Simulation summary

Task: estimate the r²SCAN result for the gallium oxide Ga2O3 (C2/m, No. 12) (β-gallia-type structure, axes b < c < a, β = 104°, in hydrostatic tension) (remark: past the first instability in r2SCAN).
Answer: length of the most stretched Ga–O bond at 4% mean linear strain 2.116 angstrom, length of the most stretched Ga–O bond at 4.5% mean linear strain 2.170 angstrom and length of the most stretched Ga–O bond at 4.8% mean linear strain 2.209 angstrom